DFT results

* TaAl2 in P6/mmm, hexagonal: rSCAN volume 16.0 Å^3/atom
* CuCd2 in Fm-3m, cubic: r²SCAN-L volume 20.6 Å^3/atom
* ordered Sc0.75Al0.25N in I4/mmm, tetragonal: r²SCAN volume 10.7 Å^3/atom
* ZrPtS4 in C2/m, monoclinic: HSE06+D3(BJ) volume 19.3 Å^3/atom
* GaAl5SbAs5 in P3m1, trigonal, (0001) biaxial strain, ε = -1.5%: HSE06 volume 23.4 Å^3/atom
* Ba3NF3 in P21/m: r²SCAN volume 22.8 Å^3/atom
* CdZr3N4 in I4/mmm, tetragonal: HSE06 volume 12.2 Å^3/atom
* ordered Sn0.5Ge0.25Si0.25 in C2, monoclinic: PET-MAD-S 1.6 (machine-learned potential) volume 27.7 Å^3/atom
* ZrTaPt in P4/nmm, tetragonal: EAM (force field) (remark: doubtful: it relaxed to a cell whose proportions differ from the given one's by over 8%) volume 19.2 Å^3/atom
* ordered Ta0.5Nb0.5N in Pmma, orthorhombic: MS-B86bl volume 10.6 Å^3/atom
* La2Tl2SSe3 in P3m1: PET-OMAD-S (machine-learned potential) volume 29.9 Å^3/atom
* SrMg5Pd2 in Immm, orthorhombic: r²SCAN+D3(BJ) volume 22.3 Å^3/atom